Computed values

compound; theory; remark; harmonic free energy of adsorption at 10 Pa and 200 °C [eV]; harmonic free energy of adsorption at 10 Pa and 300 °C [eV]; harmonic free energy of adsorption at 10 Pa and 400 °C [eV]
Al(C2H5)2(EtCp) adsorbed on Al/Ru-terminated RuAl(110); r2SCAN+rVV10//rev-vdW-DF2; "the same calculation in rev-vdW-DF2 missed its lab check on binding energies; an adsorbate's ring lies on the surface, and has nearly left its metal; the slab's lower magnetic state isn't used"; -2.10; -1.74; -1.38